First-principles data

r2SCAN predicts that the 30° Shockley partial dislocation in boron arsenide (No. 216) (Burgers vector 1/6⟨112⟩, line along ⟨110⟩, glide plane (111), core structure: shuffle set, without the glide set's core column, dipole array with cores 16 Å apart) (remark: not checked against measurements) has a smallest B-As bond distance at the B core of 2.01 Å and a maximum B–As bond length at the B core of 2.15 Å.